| Compound | Case | Method | Remark | ε∞,⊥ | Extraordinary component of the high-frequency dielectric tensor, E ∥ c |
|---|---|---|---|---|---|
| wurtzite GaN with Zn on 25% of the cation sites and Sn on 25% of the cation sites | stress-free, one quasi-random Ga24Zn12Sn12N48 cell | r2SCAN | the same calculation in r2SCAN+rVV10 missed its lab check; the gap is narrow, which makes responses unsure | 6.96 | 7.31 |